DFT results

| Compound | System | Method | Remark | Result |
|---|---|---|---|---|
| bare Ru(0001) | band of the wag of H bonded to Ru and Si (the higher in wavenumber of 2 such; one mode per cell) at the reacting site before the step Cl* + SiH3* → SiH3Cl (earlier: SiH3Cl dissociates at its bond to Cl), 1.0 nm² cell | r²SCAN+rVV10 | not checked against measurements | infrared intensity (per cell, field normal to the surface) 0.0 km/mol |
| Hf on Si's site near the interface of orthorhombic Hf0.5Zr0.5O2(100) on amorphous SiO2 | 1.2 Å into the amorphous SiO2 from interface 2, at a site bonded to 4 O, Fermi level at the VBM of orthorhombic Hf0.5Zr0.5O2, against hcp Hf and Si | r²SCAN | one site in one model; not checked against measurements | formation energy (charge 0) -1.92 eV |